orthorhombic AlFe8Rh3 (Imm2)
functional: DFT-r2SCAN
density: 8.59 g/cm³
formation energy with respect to competing phases: 79 meV/atom
energy of cohesion: 4.99 eV per atom
DOS at the Fermi level: 0.56 per eV per atom

SbOSeCl7 (P1)
functional: r2SCAN+D4
density: 2.86 g/cm³
formation energy with respect to competing phases: 16 meV/atom